{"compound": "InGaZnO4 in the amorphous state", "system": "O atom (bonded to 1 In, 1 Ga and 1 Zn; 3.32 Å from the defect) at an O vacancy (charge 0; the missing O was bonded to 1 In and 3 Zn; nearest metals Zn at 1.7 Å, Zn at 1.9 Å, In at 2.0 Å, Zn at 2.5 Å and Ga at 3.5 Å)", "method": "DFT-r2SCAN", "remark": "such values missed their lab check; a learned potential made the glass; it may ionize in a larger cell", "oxygen-17 quadrupolar coupling C_Q [MHz]": 4.48, "EFG asymmetry parameter η": 0.85}
{"compound": "OH-terminated amorphous SiO2 (4.1 OH nm⁻²)", "system": "reaction O-H* + AlMe3 → O-AlMe2* + CH4 (first ligand exchange), 1.45 nm² cell", "method": "transition-state theory on r²SCAN+rVV10", "remark": "this method missed its lab check on barriers; one patch of a glass that a learned potential made", "log10 k for the surface reaction of the adsorbed reactant (k in s⁻¹, 100 °C)": 11.3, "log10 k for the surface reaction of the adsorbed reactant (k in s⁻¹, 200 °C)": 11.6, "log10 k for the surface reaction of the adsorbed reactant (k in s⁻¹, 300 °C)": 11.8, "log10 k for the surface reaction of the adsorbed reactant (k in s⁻¹, 400 °C)": 12.0}
{"compound": "fragmentation Ta(NH)F2(a) → TaF2(a) + NH(a) on (10-11)-oriented ε-TaN with nitrogen termination", "method": "harmonic transition-state theory on RPBE//rev-vdW-DF2", "remark": "the saddle has no imaginary mode on a rigid slab", "log10 of the forward rate coefficient in s⁻¹ at 200 °C": 4.6, "log10 of the forward rate coefficient in s⁻¹ at 300 °C": 6.0, "log10 of the forward rate coefficient in s⁻¹ at 400 °C": 7.0, "log10 of the backward rate constant in site⁻¹ s⁻¹ at 300 °C and unit coverages": 7.5}
{"compound": "clean Ir(111)", "system": "Cl atom (in Cl3OW; bonded to W, and to Ir of the surface; Cl-W 2.48 Å, Cl-surface Ir 2.43 Å) of reacted WOCl4 (split into Cl3OW (on Ir) and Cl (on Ir)), coverage 0.98 per nm²", "method": "PBEsol ΔSCF on r²SCAN+rVV10 geometries", "remark": "not checked against measurements; other products may be lower", "Cl 2p3/2 binding energy shift relative to Cl bonded to W in gas-phase WOCl4 (work function of the adsorbate-free surface added) [eV]": -1.83}
{"compound": "Al at the Σ3 (112)[1-10] symmetric tilt grain boundary in fcc Rh", "system": "substituting for Rh, 1.41 solute atoms per nm²", "method": "PBEsol + Landauer transport", "remark": "the same calculation in r2SCAN missed its lab check on pure metals' clean boundaries; may not be converged", "increase in resistance-area product over the clean boundary [fΩ m²]": 0.061, "ASR (area-specific resistance) [fΩ m²]": 0.446, "mean reflection coefficient for electrons [%]": 50.6, "area-normalised Landauer conductance, G/A [×10¹⁵ S/m²]": 1.134}
{"compound": "wurtzite GaN", "system": "Al_Ga-H_i pair, charge +1, Cs symmetry, atom: the defect's H, with 1 N and 1 Ga as neighbours", "method": "DFT-r2SCAN", "on-site force constant along the stiffest axis (all other atoms fixed) [eV/Å²]": 44.1, "self-force constant along the middle principal axis with the rest of the lattice frozen [eV/Å²]": 1.22, "minimum principal value of the onsite force-constant tensor Φii (all other atoms clamped) [eV/Å²]": 1.09, "ΔZPE (H − D, harmonic approximation) [meV]": 80}
{"compound": "the reaction CNH2* → CNH* + H* on Si-terminated tetragonal WSi2(112)", "method": "RPBE//rev-vdW-DF2", "remark": "the surface itself rearranges", "reaction barrier measured from the adsorbed reactant [eV]": 1.01}
{"compound": "MoO(acac) on Mo(111)", "system": "acac: acetylacetonate", "method": "r²SCAN+rVV10//rev-vdW-DF2", "remark": "the same calculation in rev-vdW-DF2 missed its lab check", "formation energy w.r.t. Mo(s) + CH4(g) + H2O(g) + H2(g) [eV]": 1.24}
{"compound": "Mo(N(CH3)2)4 adsorbed on Si-terminated tetragonal MoSi2(112)", "method": "optB88-vdW//rev-vdW-DF2", "remark": "the same calculation in rev-vdW-DF2 missed its lab check; some starts fell apart, so it may be short-lived", "adsorption energy, with more negative values meaning stronger binding [eV]": -1.84, "formation energy w.r.t. Mo(s) + CH4(g) + NH3(g) + H2(g) [eV]": 6.99}
{"compound": "gaseous AsF3", "method": "PBE0-D3(BJ)", "magnitude of the dipole moment [D]": 2.54, "HOMO level [eV]": -10.06, "theoretical HOMO–LUMO gap [eV]": 8.92, "ZPE correction to the electronic energy [kJ mol⁻¹]": 17.8, "standard molar entropy S°_m(298 K) [J/(mol K)]": 289, "harmonic ν̃ of the most intense IR band [cm⁻¹]": 696}
{"compound": "Si(100)-(2×1), with one NH2 and one H on each dimer, and every NH2 on the same side of the row", "system": "O atom (in C5H8O2; bonded to H and C; accepting an H bond from N, donating an H bond to O) of reacted acetylacetone (enol) (inserted into a surface Si-Si bond), coverage 0.85 per nm²", "method": "HSE06 ΔSCF on r²SCAN+rVV10 geometries", "remark": "other products may be lower", "oxygen 1s ionisation energy referred to the adsorbate-free surface's vacuum level after calibration against a single measured line [eV]": 537.16}
{"compound": "silylation channel of the gas-phase TiCl4 + SiH4 reaction leading to Ti(SiH3)Cl3 + HCl", "method": "PBE0-D3(BJ)//ωB97X-D3(BJ)", "remark": "not checked against measurements", "enthalpic barrier at 298 K from infinitely separated reactants along the singlet reaction path [kJ mol⁻¹]": 168.8}